Compound	Space group	Method	Remark	Maximum zone-center phonon frequency (no LO-TO splitting) [cm^-1]
CuAgCs2O2	C2/m, no. 12	PBE	without LO-TO splitting	603